Crystal & Symmetry & System & Functional & Remark & Result \\
\hline
ReTe$_2$Cl$_{12}$ & P$\bar{1}$, no. 2 & -2.4% uniaxial strain along [001] & r²SCAN-L & - & largest spin moment on one atom 2.215 μB \\
Na$_2$MoF$_6$ & P$\bar{3}$1m, no. 162 & +0.75% biaxial strain in the (10-10) plane & r2SCAN & - & largest spin moment on one atom 1.720 μB; energy relative to the unstrained cell -19.91 meV/atom; mean in-plane stress, positive in tension 0.229 GPa \\
Mn2STe & Pmc21 & - & HSE06 & - & largest spin moment on one atom 4.529 μB \\
C12H8Br2CuN4 & P-1 & - & MS-B86bl & - & largest spin moment on one atom 0.546 μB \\
TlNiF$_3$ & Pm$\bar{3}$m, no. 221 & on the lattice of TlPdF3 & LDA & - & largest spin moment on one atom 1.686 μB \\
double perovskite La$_2$FeCoO$_6$ & R$\bar{3}$, no. 148 & -0.75% uniaxial strain along [0001] & BLYP & - & largest spin moment on one atom 3.543 μB \\
C$_{10}$H$_{24}$Cu$_2$N$_4$O$_8$ & P$\bar{1}$, no. 2 & - & HSE06+D3(BJ) & not the ground state & largest spin moment on one atom 0.686 μB \\
Ba$_6$Ni$_5$O$_{15}$ & R32, no. 155 & at 9 GPa & r2SCAN & - & largest spin moment on one atom 1.605 μB \\
Cu$_2$NiSnO$_4$ & P2/m, no. 10 & spins up-down-up-down & r2SCAN & - & largest spin moment on one atom 1.631 μB; energy relative to the parallel start -5.528 meV per Ni atom \\
W$_2$MoVTe$_8$ & P3m1, no. 156 & - & HSEsol & - & largest spin moment on one atom 1.396 μB \\
Cu2MnSiS3Se & Cm & - & r2SCAN & - & largest spin moment on one atom 4.345 μB \\
VGeO4 & I-4 & - & HSE06 & - & largest spin moment on one atom 0.798 μB \\
MnZnF$_4$ & C2/c, no. 15 & - & r²SCAN50 & - & largest spin moment on one atom 4.522 μB; energy relative to the P-1 structure 47.24 meV/atom \\
Ni$_3$SbI$_3$ & Pm, no. 6 & on the lattice of Zn3SbI3 & HSE12 & doubtful & largest spin moment on one atom 1.563 μB \\
ScNiO$_3$ & Pnma, no. 62 & - & HSE06 & - & largest spin moment on one atom 1.009 μB \\
Sr2CuN2O8 & C2/m & - & r2SCAN & - & largest spin moment on one atom 0.609 μB \\
MnZrO$_3$ & R3c, no. 161 & +0.75% biaxial strain in the (0001) plane & MS2 & - & largest spin moment on one atom 4.440 μB \\
Cs$_3$CrO$_8$ & I$\bar{4}$2m, no. 121 & - & r2SCAN & - & largest spin moment on one atom 1.316 μB; median energy of the optical transitions 9.409 eV \\
VSSe & Cm & - & r²SCAN+D3(BJ) & - & largest spin moment on one atom 1.106 μB \\
ZnMnAsO & P4/nmm, no. 129 & spins up-up-down-down & LDA & - & largest spin moment on one atom 3.263 μB; energy relative to the parallel start -6.729 meV per Mn atom \\
BaIrPbO$_6$ & P312, no. 149 & - & HSE06 & - & largest spin moment on one atom 1.570 μB \\
La2VNiO6 & R-3 & -1% biaxial strain in the (0001) plane & HSE06 & not the ground state & largest spin moment on one atom 1.688 μB \\
GdAgSe$_2$ & I4$_1$md, no. 109 & at 6 GPa & PBEsol & - & largest spin moment on one atom 6.730 μB \\
Sc2NiInO6 & R3 & - & HSE12s & - & largest spin moment on one atom 1.448 μB \\